DFT results

Formula	Space group	measured	Functional	Result
rhombohedral MnPoBr6	R3	-	r2SCAN+U+rVV10	ρ 4.86 g cm⁻³; formation energy with respect to competing phases -11 meV per atom
trigonal Sr4Ta2O9	P-3m1	Sr4Ta2O9 (cubic): band gap 4.81 eV (powder)	r²SCAN	calculated E_gap 4.0 eV
Ba5P2Br4	C2/m	-	r²SCAN	E_f -2.0 eV per atom
tetragonal Nb2Pd2In	P4/mbm	-	r²SCAN	ρ 9.64 g cm⁻³; formation energy with respect to competing phases 198 meV per atom; cohesive energy 4.87 eV per atom; density of states at the Fermi energy 0.48 per eV per atom